* amorphous SiO2 bearing 2.1 O-bound trimethylsilyl (TMS) groups and 2.1 OH per square nanometer, band of the rock of CH3 bonded to Si (mixed with the bend of OH bonded to Si; antisymmetric Si-C stretch of CH3 bonded to Si; the highest in wavenumber of 3 such; 11 modes per cell), 1.5 nm² surface cell: r2SCAN+rVV10 (remark: such values missed their lab check in r2SCAN+rVV10; one small patch, and a learned potential made the glass) harmonic wave number of the lowest-energy mode in the band 843 cm^-1, highest harmonic frequency in the band 888 cm^-1, harmonic wavenumber for polarization perpendicular to the surface 883 cm^-1, harmonic vibrational frequency (E ∥ surface) 864 cm^-1
* β-phase Si3N4 (0001) surface with areal densities of 6.0 NH2/nm² and 6.0 NH/nm², band of the C-H stretch of CH bonded to two C and Hf (5 modes per cell) at the reacting site after the step N-H* + HfCp(NMe2)3 → N-Hf(C5H5)(NMe2)2* + HNMe2, 1.5 nm² surface cell: r2SCAN+rVV10 (remark: such values missed their lab check in r2SCAN+rVV10; the product may have lower forms) harmonic wave number of the lowest-energy mode in the band 3193 cm^-1, highest harmonic frequency in the band 3247 cm^-1
* (0001)-oriented α-Al2O3 with a hydroxylated surface (15.3 bridging OH sites/nm²), band of the bend of OH bonded to two Al (the 3rd highest in wavenumber of 3 such; 2 modes per cell) at the reacting site before the step O-H* + O-HfCl3* → (O)2HfCl2* + HCl (earlier: HfCl4 binds at O-H and loses Cl as HCl), 1.4 nm² surface cell: r2SCAN+rVV10 (remark: such values missed their lab check in r2SCAN+rVV10; less sure, as it couples to atoms that were held) harmonic wave number of the lowest-energy mode in the band 789 cm^-1, highest harmonic frequency in the band 804 cm^-1
* clean Si(001)-2×1, band of the antisymmetric Si-H stretch of SiH3 bonded to Ge (2 modes per cell) at the reacting site after the step SiH4(g) → SiH3* + H* (at neighbouring atoms of two dimers in one row (bare Si and bare Ge)), 2.4 nm² cell: r2SCAN+rVV10 (remark: the product may have lower forms) harmonic wave number of the lowest-energy mode in the band 2224 cm^-1, highest harmonic frequency in the band 2231 cm^-1
* hydroxylated monoclinic HfO2(-111), with 2.3 terminal OH and 2.3 bridging OH per nm², band of the Zn-O stretch of O bonded to two Hf and Zn (mixed with the motion of the slab's own bonds; 2 modes per cell) at the reacting site after the step O-H* + ZnEt2 → O-ZnEt* + C2H6, 1.3 nm² cell: r2SCAN+rVV10 (remark: such values missed their lab check in r2SCAN+rVV10; the product may have lower forms; less sure, as it couples to atoms that were held) harmonic wave number of the lowest-energy mode in the band 656 cm^-1, highest harmonic frequency in the band 687 cm^-1, harmonic wavenumber for polarization perpendicular to the surface 668 cm^-1
* (2×1)-reconstructed Ge(100) surface with each dimer atom capped by a single H, band of the rock of CH2 bonded to C and N (mixed with the rock of CH3 bonded to C; rock of CH3 bonded to N; the higher in wavenumber of 2 such; 2 modes per cell) at the reacting site after the step Ge-H* + Hf(NEtMe)4 → Ge-Hf(NEtMe)3* + HNEtMe, 1.3 nm² surface cell: r2SCAN+rVV10 (remark: the product may have lower forms) harmonic wave number of the lowest-energy mode in the band 1155 cm^-1, highest harmonic frequency in the band 1160 cm^-1